First-principles data

atomic O adlayer on Si-terminated TaSi₂(101̄2), A = 1.53 nm² | rev-vdW-DF2 (remark: the surface itself rearranges; may be far too high, as forms that rebuild the surface were set aside) | eΦ at an adsorbate coverage of 19.6 per nm²: 5.40 eV | Δq_Bader per adsorbate (mean, negative for electron gain) at 19.6 nm⁻²: -1.52 e
one Ti atom on free-standing monolayer 1T-ZrS2 with one S vacancy in the upper face, where it lands from above | r2SCAN+rVV10 (remark: this method missed its lab check) | height above the mid-plane of the sheet: 2.20 Å
perovskite SrTiO3 with 1 Mg for Ti and 2 Ta for Ti in 4 formula units, lowest arrangement found, stress-free, space group P-1, pseudocubic axes a ≤ b ≤ c, single domain at 0 K and fixed strain | DFT-LDA (remark: the same calculation in r2SCAN+rVV10 missed its lab check; functionals disagree over twofold along one direction; omits the quantum motion that keeps real SrTiO3 non-polar) | lowest eigenvalue of ε(0): 96.1 | middle eigenvalue of ε_static: 100 | static relative permittivity εr (maximum principal value): 151
aqueous oxidation of the Si-H bond of Si(SiH3)3-H (a cluster model of silicon) by H2O2 with HCl, 3 extra explicit H2O, preassociated etchant at 1 mol/L, concerted oxidation | r2SCAN-D4/SMD//B3LYP-D4 (remark: this method missed its lab check) | ΔG‡ at 25 °C (maximum rise in G from the reactants or any prior minimum): 85.1 kJ/mol | log10(k_Eyring/s⁻¹) per bond at 25 °C with 1 mol/L pre-associated etchant: -2.1